Calculated properties

With ωB97M-V//r2SCAN+rVV10, we obtain for the reaction [C4H9O3P]H* + HfCl4 → [C4H9O3P]HfCl3* + HCl at a full inhibitor layer of butylphosphonic acid (bound by BuPO3H2 + H* → PC4H10O3* + H2; 5.1 per nm²) on Si(100) (2×1) reconstructed surface with every dimer atom capped by one H (1.18 nm² periodic slab model) (remark: not checked against measurements; from a constrained structure, not a true saddle; the products lie above the transition state) an ETS relative to the separated reactants of 1.01 eV.
With r2SCAN+rVV10, we obtain for Si₀.₅Ge₀.₅(100)-(2×1), one H per dimer atom, with 4.9 H per nm² then replaced by Br (in-plane supercell area: 1.23 nm2) (remark: from a provisional projection; one random arrangement of the alloy) an ICOHP(Br-Si), mean for added Br bonded to 1 Si of -6.47 eV and a mean bromine–silicon bond order (ICOBI) for added bromine bound to 1 Si of 0.94.
Calculations on the reaction HCN* → CN* + H* on Al-terminated Al3Ta(110) with rev-vdW-DF2 (remark: this method missed its lab check) yield a reaction barrier measured from the adsorbed reactant of 1.09 eV and an apparent activation energy relative to the gas-phase reactant of -0.25 eV.
With DD-r2SCAN, we obtain for the boron–vacancy pair in diamond (C) (lowest formation energy configuration for each q) a lowest principal value of the defect elastic dipole, q = +1, Fermi energy at the valence-band maximum (expansion positive) of 0.4 eV, a middle principal elastic dipole moment at charge +1, Fermi level at VBM (sign convention: positive expands the crystal) of 6.7 eV and a largest principal value of the elastic dipole tensor in charge state +1 with the Fermi level at the VBM (positive for lattice expansion) of 6.7 eV.